formula	space group	case	functional	remark	result
Hf2S7Se3Zr3	Cm	two-dimensional (2D) nanosheet, number of layers: 2	r2SCAN+D3(BJ)	-	ionization energy 6.25 eV
Y3PtGa3Sn2	P31m	neutral C interstitial, 27-atom cell	HSE06 hybrid DFT	-	near-Fermi-level density of states (DOS, window half-width ≈ 0.4 eV) 0.341 states/eV per atom
PtS4Se4Sn3	Pm	neutral oxygen interstitial (O_i), 24 atoms/cell	DD-r2SCANH	-	calculated width of the largest electronic gap close to EF 1.403 eV; calculated energy separation between the highest filled and lowest empty states 1.403 eV
(100)-oriented Al2Ga2InP5 surface	I-4m2	thickness t = 5.9 Å	DFT (PBEsol)	-	electron affinity χ 5.13 eV
B2O6Sr3	R-3c	germanium at the boron position (Ge_B), 1 out of 8	r2SCAN+D3(BJ)-ATM	-	total magnetic moment per cell 1 μB; maximum site-projected spin moment 0.119 μB
GaInN7Sc5	R3m	titanium at the scandium position (Ti_Sc) (site 3 of 5), dopant: Ti, 20%	r2SCAN meta-GGA	doubtful	total magnetic moment per cell 0.156 μB; maximum site-projected spin moment 0.101 μB
AlAsGa4P4	I-4	neutral lithium interstitial (Li_i), 30 atoms/cell	r2SCAN meta-GGA	-	maximum host-atom displacement 0.077 Å
(11-20)-oriented RbSbTe2 surface	R3m	thickness t = 6.7 Å	WC	-	calculated energy band gap 0.72 eV